Calculations on AgMg2InTe4 in #121 with r2SCAN meta-GGA yield a magnetic moment of 0.0 μB per atom.